DFT results

Q: What does PBEsol give for vacancy-assisted diffusion of substitutional Re on Pt sites in platinum (Fm-3m) (path: the lowest for long-range travel) (remark: this method missed its lab check)?
A: The ΔV_m (> 0 if the migration barrier rises under compression) is 3.9 Å^3, the biaxial strain sensitivity of the activation energy for migration, (111) plane, tension positive, signed minimum over orientations is -101 meV/%, the strain derivative of the migration barrier for biaxial strain in the (111) plane (tensile positive), maximum over orientations is -9 meV/%, the smallest signed change in migration barrier per unit tensile strain over all orientations, uniaxial stress along [100] is -125 meV/% and the max. dE_m/dε over orientations (uniaxial stress ∥ [100], tensile ε > 0) is 44 meV/%.